Simulation summary

ordered Cd₀.₂₅Zn₀.₇₅Te (P4̄3m, no. 215) by r²SCAN+rVV10 → mean CLTE (100 K) 4.8 ppm/°C, mean CLTE (200 K) 7.2 ppm/°C, mean CLTE (300 K) 7.8 ppm/°C, mean CLTE (400 K) 8.0 ppm/°C, mean CLTE (500 K) 8.1 ppm/°C, mean CLTE (700 K) 8.2 ppm/°C
3R-copper gallium oxide by DFT-r2SCAN → mean CLTE (100 K) 2.4 ppm/°C, mean CLTE (200 K) 5.2 ppm/°C, mean CLTE (300 K) 6.9 ppm/°C, mean CLTE (400 K) 7.7 ppm/°C, mean CLTE (500 K) 8.2 ppm/°C, mean CLTE (700 K) 8.7 ppm/°C
ZrFeP (Pnma) by DFT-r2SCAN → mean CLTE (1000 K) 9.3 ppm/°C
CoNi4 (R-3m) by DFT-r2SCAN → mean CLTE (100 K) 6.1 ppm/°C, mean CLTE (200 K) 10.2 ppm/°C, mean CLTE (300 K) 11.4 ppm/°C, mean CLTE (400 K) 11.8 ppm/°C, mean CLTE (500 K) 12.1 ppm/°C, mean CLTE (700 K) 12.4 ppm/°C
CuAu-ordered In₀.₅Ga₀.₅P (P4̄m2, no. 115) by DFT-r2SCAN → mean CLTE (100 K) 1.5 ppm/°C, mean CLTE (200 K) 4.2 ppm/°C, mean CLTE (300 K) 5.3 ppm/°C, mean CLTE (400 K) 5.7 ppm/°C, mean CLTE (500 K) 5.9 ppm/°C, mean CLTE (700 K) 6.1 ppm/°C
calcium orthotellurate (P2₁/c, no. 14) by DFT-r2SCAN → mean CLTE (1000 K) 11.0 ppm/°C, mean CLTE (1300 K) 11.1 ppm/°C
lanthanum monogermanide (Cmcm, no. 63) by DFT-r2SCAN → mean CLTE (100 K) 11.3 ppm/°C, mean CLTE (200 K) 13.4 ppm/°C, mean CLTE (300 K) 13.9 ppm/°C, mean CLTE (400 K) 14.1 ppm/°C, mean CLTE (500 K) 14.2 ppm/°C
Li₄(OH)₃Br (P2₁/m, no. 11) by DFT-r2SCAN → mean CLTE (200 K) 24.0 ppm/°C, mean CLTE (300 K) 28.0 ppm/°C, mean CLTE (400 K) 30.0 ppm/°C, mean CLTE (500 K) 31.0 ppm/°C
Ba₂TaN₃ (C2/c, no. 15) by DFT-r2SCAN → mean CLTE (1000 K) 11.5 ppm/°C
Gd5Ru2O12 (C2/m) by DFT-r2SCAN → mean CLTE (1000 K) 8.0 ppm/°C, mean CLTE (1300 K) 8.1 ppm/°C
Hf₃Ni₂Si₃ (Cmcm, no. 63) by DFT-r2SCAN → mean CLTE (1000 K) 9.0 ppm/°C, mean CLTE (1300 K) 9.0 ppm/°C
BaGa₂B₂O₇ (Cmcm, no. 63) by DFT-r2SCAN → mean CLTE (200 K) 5.6 ppm/°C, mean CLTE (300 K) 6.8 ppm/°C, mean CLTE (400 K) 7.4 ppm/°C, mean CLTE (500 K) 7.8 ppm/°C, mean CLTE (700 K) 8.3 ppm/°C, mean CLTE (1000 K) 8.6 ppm/°C
Lu2O3 (Ia-3) by DFT-r2SCAN → mean CLTE (1000 K) 7.7 ppm/°C, mean CLTE (1300 K) 7.7 ppm/°C
Gd₂MoO₆ (C2/c, no. 15) by DFT-r2SCAN → mean CLTE (1000 K) 11.3 ppm/°C, mean CLTE (1300 K) 11.3 ppm/°C
copper germanium sulfide (Imm2, no. 44) by DFT-r2SCAN → mean CLTE (100 K) 5.6 ppm/°C, mean CLTE (200 K) 10.2 ppm/°C, mean CLTE (300 K) 11.7 ppm/°C, mean CLTE (400 K) 12.4 ppm/°C, mean CLTE (500 K) 12.7 ppm/°C, mean CLTE (700 K) 13.1 ppm/°C [measured: Cu2GeS3 (high-temperature cubic, F-43m): linear thermal expansion coefficient 7.2 10⁻⁶/K (polycrystal)]
HfMo₂ (Fd3̄m, no. 227) by DFT-r2SCAN → mean CLTE (100 K) 3.3 ppm/°C, mean CLTE (200 K) 4.7 ppm/°C, mean CLTE (300 K) 5.0 ppm/°C, mean CLTE (400 K) 5.2 ppm/°C, mean CLTE (500 K) 5.3 ppm/°C, mean CLTE (700 K) 5.3 ppm/°C
MoRu₇ (P6̄m2, no. 187) by DFT-r2SCAN → mean CLTE (100 K) 3.6 ppm/°C, mean CLTE (200 K) 5.7 ppm/°C, mean CLTE (300 K) 6.2 ppm/°C, mean CLTE (400 K) 6.5 ppm/°C, mean CLTE (500 K) 6.6 ppm/°C, mean CLTE (700 K) 6.7 ppm/°C
BaAu₂S₂ (I4₁/amd, no. 141) by r²SCAN+rVV10 → mean CLTE (1000 K) 9.7 ppm/°C
pyrite-type NiS2 (Pa-3) by DFT-r2SCAN → mean CLTE (100 K) 5.9 ppm/°C, mean CLTE (200 K) 10.1 ppm/°C, mean CLTE (300 K) 11.4 ppm/°C, mean CLTE (400 K) 11.9 ppm/°C, mean CLTE (500 K) 12.2 ppm/°C, mean CLTE (700 K) 12.4 ppm/°C
corundum-type gallium oxide by DFT-r2SCAN → mean CLTE (100 K) 2.3 ppm/°C, mean CLTE (200 K) 5.3 ppm/°C, mean CLTE (300 K) 7.0 ppm/°C, mean CLTE (400 K) 7.9 ppm/°C, mean CLTE (500 K) 8.4 ppm/°C, mean CLTE (700 K) 8.9 ppm/°C [measured: linear thermal expansion coefficient 11 10⁻⁶/K (α (corundum), powder, along c)]
cobalt distannide (I4/mcm, no. 140) by DFT-r2SCAN → mean CLTE (1000 K) 17.7 ppm/°C
phi-Mn₃Al₁₀ by DFT-r2SCAN → mean CLTE (1000 K) 15.5 ppm/°C
SrSi₂O₅ (Cmce, no. 64) by DFT-r2SCAN → mean CLTE (1000 K) 11.8 ppm/°C
Mn3Pt (P-4m2) by DFT-r2SCAN → mean CLTE (1000 K) 13.3 ppm/°C